Calculated properties

1. tetragonal (P42/nmc) ZrO2 with Mo on 12.5% of the cation sites and compensating vacancies on 6.25% of the cation sites, stress-free, one quasi-random Zr26Mo4O64 cell: r2SCAN (remark: not checked against measurements; the tetragonal cell is distorted, and is tetragonal only on average) direction-averaged optical permittivity 5.16
2. tetragonal (P42/nmc) HfO2 with Y on 12.5% of the cation sites and Nb on 12.5% of the cation sites, stress-free, one quasi-random Hf24Y4Nb4O64 cell: r2SCAN+rVV10 (remark: not checked against measurements; the tetragonal cell is distorted, and is tetragonal only on average) direction-averaged optical permittivity 4.83
3. monoclinic (P21/c) Hf0.5Zr0.5O2 with Er on 18.8% of the cation sites and compensating vacancies on 4.69% of the O sites, stress-free, one quasi-random Hf13Zr13Er6O61 cell: LDA (remark: not checked against measurements) direction-averaged optical permittivity 4.90
4. Sc-Ta co-doped m-Hf₀.₅Zr₀.₅O₂ (P21/c), 6.25 cat% Sc and 6.25 cat% Ta, stress-free, one quasi-random Hf14Zr14Sc2Ta2O64 cell: r2SCAN+rVV10 (remark: not checked against measurements) direction-averaged optical permittivity 4.78
5. P42/nmc tetragonal HfO₂ containing 9.38% yttrium and 9.38% phosphorus on the metal sites, stress-free, one quasi-random Hf26Y3P3O64 cell: r2SCAN+rVV10 (remark: not checked against measurements; the tetragonal cell is distorted, and is tetragonal only on average; the cell is held, and may deform if free) direction-averaged optical permittivity 4.48
6. HfO₂:Nd (Pca2₁, 18.8% cation-site substitution, 4.69% of O sites vacant for charge balance), stress-free, one quasi-random Hf26Nd6O61 cell: LDA (remark: not checked against measurements; the polar phase is strongly distorted) direction-averaged optical permittivity 5.01
7. Hf₀.₅Zr₀.₅O₂ with the tetragonal P42/nmc structure, clamped to the polar phase's (101) plane at +2% biaxial strain, in its own lowest orientation, one quasi-random Hf16Zr16O64 cell: r2SCAN+rVV10 (remark: not checked against measurements; the tetragonal cell is distorted, and is tetragonal only on average) direction-averaged optical permittivity 4.89
8. Sn-doped t-ZrO₂ (P42/nmc, 6.25% Sn on cation sites), stress-free, one quasi-random Zr30Sn2O64 cell: HSE06 (remark: not checked against measurements) direction-averaged optical permittivity 4.70
9. monoclinic Hf₀.₅Zr₀.₅O₂ of space group P21/c doped with Nb at a 6.25% cation-site fraction and N at a 3.12% anion-site fraction, stress-free, one quasi-random Hf15Zr15Nb2O62N2 cell: PBEsol (remark: not checked against measurements) direction-averaged optical permittivity 5.36
10. Ti-doped t-ZrO₂ (P42/nmc, 12.5% Ti on cation sites), stress-free, one quasi-random Zr28Ti4O64 cell: r2SCAN (remark: not checked against measurements; the tetragonal cell is distorted, and is tetragonal only on average) direction-averaged optical permittivity 5.18
11. monoclinic ZrO₂, space group P21/c, doped with gadolinium (18.8% of cation sites) and containing 4.69% compensating oxygen vacancies, stress-free, one quasi-random Zr26Gd6O61 cell: r2SCAN+rVV10 (remark: not checked against measurements) direction-averaged optical permittivity 4.67
12. Ce-doped t-HfO₂ (P42/nmc, 6.25% Ce on cation sites), clamped to the polar phase's (001) plane at -3% biaxial strain, in its own lowest orientation, one quasi-random Hf30Ce2O64 cell: PBEsol (remark: not checked against measurements) direction-averaged optical permittivity 5.36
13. ZrO₂:Pb (Pca2₁, 9.38% cation-site substitution, 4.69% of O sites vacant for charge balance), stress-free, one quasi-random Zr29Pb3O61 cell: LDA (remark: not checked against measurements) direction-averaged optical permittivity 5.69
14. tetragonal (P42/nmc) HfO2 with Gd on 6.25% of the cation sites and compensating vacancies on 1.56% of the O sites, clamped to the polar phase's (001) plane at +2% biaxial strain, in its own lowest orientation, one quasi-random Hf30Gd2O63 cell: r2SCAN+rVV10 (remark: not checked against measurements; the tetragonal cell is distorted, and is tetragonal only on average) direction-averaged optical permittivity 4.56
15. tetragonal (P42/nmc) HfO2 with In on 12.5% of the cation sites and Nb on 12.5% of the cation sites, stress-free, one quasi-random Hf24In4Nb4O64 cell: r2SCAN (remark: not checked against measurements; the tetragonal cell is distorted, and is tetragonal only on average) direction-averaged optical permittivity 4.82
16. tetragonal P42/nmc phase of ZrO₂ with Y (6.25% of cation sites) and Sc (6.25% of cation sites), charge-balanced by vacancies on 3.12% of the O sublattice, stress-free, one quasi-random Zr28Y2Sc2O62 cell: r2SCAN+rVV10 (remark: not checked against measurements) direction-averaged optical permittivity 4.99